DFT results

formula  space group  functional  result
ZrU2Na2S6  C2/m, #12  r2SCAN  states at Fermi level with spin-orbit coupling 0.13 per eV per atom
Pt4Sc4Y3  Immm, #71  r2SCAN  states at Fermi level with spin-orbit coupling 0.99 per eV per atom; cohesive energy with spin-orbit coupling 5.47 eV/atom
Hf3ZrFe4  P4/mmm  r2SCAN  states at Fermi level with spin-orbit coupling 0.33 per eV per atom; cohesive energy with spin-orbit coupling 5.37 eV/atom
UBiCaO2  I4mm, #107  r2SCAN  states at Fermi level with spin-orbit coupling 0.32 per eV per atom
Sr2Zn4SnSi3  P-4m2  r2SCAN  states at Fermi level with spin-orbit coupling 0.16 per eV per atom
Pt5InTe  P4/mmm  r2SCAN  states at Fermi level with spin-orbit coupling 0.48 per eV per atom
Ag3HfTe4  P-43m  r²SCAN+rVV10  states at Fermi level with spin-orbit coupling 0.83 per eV per atom
AlNiTa4  P4/mcc, #124  r2SCAN  states at Fermi level with spin-orbit coupling 0.69 per eV per atom; cohesive energy with spin-orbit coupling 6.61 eV/atom
In4GaSn  C2/m  r2SCAN  states at Fermi level with spin-orbit coupling 0.42 per eV per atom
MgSc6Te2  P-62m, #189  r2SCAN  states at Fermi level with spin-orbit coupling 0.82 per eV per atom
AuCu6Pt3  P2_1/m, #11  r2SCAN  states at Fermi level with spin-orbit coupling 0.36 per eV per atom
PtFe3N  Pm-3m, #221  r2SCAN  states at Fermi level with spin-orbit coupling 0.65 per eV per atom; cohesive energy with spin-orbit coupling 4.96 eV/atom